TiMo2Al (space group No. 216) / vdW-DF-cx (remark: doubtful: it includes the strain energy of another functional's geometry) / enthalpy of formation -0.18 eV atom⁻¹
Y5In (space group No. 123) / DFT-HSE06 / C33 54.28 GPa / C44 34.10 GPa / Poisson's ratio (Voigt–Reuss–Hill average) 0.287 / polycrystalline longitudinal sound velocity 3.821 km/s / aggregate shear-wave velocity V_S 2.087 km/s / Debye temperature from elastic constants 219.6 K
VFeSb (space group F-43m), at 2.5 GPa / DFT-r2SCAN (remark: doubtful; without LO-TO splitting) / maximum zone-center phonon frequency (no LO-TO splitting) 289 cm^-1
Pd2CuIn (space group No. 139) / DFT-PBEsol / atomic volume 14.9 Å3/atom
VNbWC3 (space group No. 107) / DFT-PBEsol / enthalpy of formation -0.32 eV atom⁻¹
Pb4ZnTeSe4 (space group No. 87) / GFN1-xTB (tight binding) / polycrystalline shear modulus in the Voigt-Reuss-Hill approximation 28.38 GPa / Young's modulus E in the Hill approximation 74.80 GPa / C11 132.5 GPa / C12 37.44 GPa / C13 18.31 GPa / C33 210.0 GPa
CaLaNiCu (space group No. 38), uniaxial strain ∥ [001]: -3% / DFT-PBEsol (remark: without LO-TO splitting) / maximum zone-center phonon frequency (no LO-TO splitting) 186 cm^-1
Rh2CuGa (space group Fm-3m) / DFT-PBEsol / enthalpy of formation -0.37 eV atom⁻¹